Within HSE06 hybrid DFT, a thin (100)-oriented layer of InScZr (roughly 8 Å in thickness, outermost In sites occupied by Tl) is found to have an electronic DOS in a window of about ±0.2 eV centered on the Fermi energy of 0.674 states/eV per atom.